DFT results

| Crystal | Space group | System | Functional | Remark | net μ_spin per cell [μ_B] | max. atomic spin moment ms [μ_B] |
|---|---|---|---|---|---|---|
| Zn5Mg2O7 | No. 44 | neutral point defect Va(Zn) (site 1 of 3), 28-atom cell | DFT-PBEsol | doubtful: the moment doesn't fit the electron count, so bands are partly filled on this k-mesh | 1.856 | 0.315 |
| TaNbO5 | P2/m | neutral Nb interstitial, 28-atom cell | DFT-PBEsol | doubtful: the moment doesn't fit the electron count, so bands are partly filled on this k-mesh | 0.757 | 0.273 |